First-principles data

transition-state theory on r²SCAN+rVV10 run on borophosphosilicate glass with three B and two P to 14 Si (modelled as Si28B6P4O75), reaction Si-O + HBr → Si-Br + H-O of one molecule with one Si-O bond, at one 1.6 Å bond picked for a low product, with the attacked Si bonded to 4 O, and the leaving O to 1 B and 1 Si at an angle of 140° to the bond (remark: not checked against measurements; the glass is a bond-switching model; rough, as the saddle's unstable mode wasn't resolved; no tunnelling or back reaction) finished: log10 of the prefactor in s⁻¹ (including the zero-point term, 25 °C) = 10.3, log10 of the rate constant in s⁻¹ (once the molecule is beside the bond, 400 °C) = -2.6, log10 of the rate per bond in s⁻¹ (in equilibrium with the gas at 1 bar, 400 °C) = -7.2, log10 of the prefactor in s⁻¹ (including the zero-point term, 400 °C) = 10.8, log10 of the rate constant in s⁻¹ (once the molecule is beside the bond, 900 °C) = 3.2, log10 of the rate per bond in s⁻¹ (in equilibrium with the gas at 1 bar, 900 °C) = -1.9
transition-state theory on r²SCAN+rVV10 run on silicon-rich hydrogenated amorphous silicon nitride (SiN:H) with 13% H (modelled as Si52N56H16), reaction Si-H + H2 → Si-H + H2 of one molecule with one Si-H bond, at one 1.46 Å bond picked as typical, with the attacked Si bonded to 1 H, 2 N and 1 Si, and the leaving H to 1 Si (remark: not checked against measurements; the glass is a bond-switching model; other bonds change too; no tunnelling or back reaction) finished: log10 of the prefactor in s⁻¹ (including the zero-point term, 25 °C) = 12.2, log10 of the rate constant in s⁻¹ (once the molecule is beside the bond, 400 °C) = -7.7, log10 of the rate per bond in s⁻¹ (in equilibrium with the gas at 1 bar, 400 °C) = -13.8, log10 of the prefactor in s⁻¹ (including the zero-point term, 400 °C) = 11.8, log10 of the rate constant in s⁻¹ (once the molecule is beside the bond, 900 °C) = 0.4, log10 of the rate per bond in s⁻¹ (in equilibrium with the gas at 1 bar, 900 °C) = -5.1